DFT results

YNaP4O12 [P21/c, no. 14] by hybrid DFT (HSE06) -> calculated VBM–CBM gap 7.72 eV
SrGaWO5 [C2/c] by hybrid DFT (HSE06) -> calculated VBM–CBM gap 1.29 eV